Calculated properties

Ba₂SrPd₆Sn₃ in C2/m
functional: PET-MAD-S 1.6 (machine-learned potential)
formation energy: -0.7 eV/atom